crystal; space group; case; method; quadrupole coupling eQVzz/h of ²⁵Mg [MHz]; field-gradient asymmetry η; net spin on the atom (in its Voronoi cell) [electrons]; net s spin on the atom (in its PAW sphere) [electrons]; net p spin on the atom (in its PAW sphere) [electrons]; net d spin on the atom (in its PAW sphere) [electrons]
magnesium monoxide; No. 225; Ga incorporated on the Mg sublattice complexed with a Mg vacancy, charge +1, spin 1, about C2v symmetry, nucleus: Mg with 6 O at 2.04 to 2.15 Å, 2.15 Å from the atom with the most spin, mean of 4 alike; HSE06; 3.53; 0.48; -0.005; -0.001; -0.001; -0.001